Ba3Mn2Se8 (R-3m)
functional: DFT-PBE
computed VBM–CBM gap: 0.00 eV

tetragonal CdSiAs2 (I-42d, no. 122), constrained to the ZnSiAs2 lattice
functional: DFT (LDA)
computed VBM–CBM gap: 1.26 eV
measured: unstrained CdSiAs2 (I-42d): band gap = 1.6 eV

Si3C5, atomically thin sheet
functional: GFN1-xTB (tight binding)
computed VBM–CBM gap: 0.00 eV

hexagonal LuGaO3 (P63/mmc, no. 194), +1.5% shear, axes [0001] and [11-20]
functional: HSE06@PBE
computed VBM–CBM gap: 4.02 eV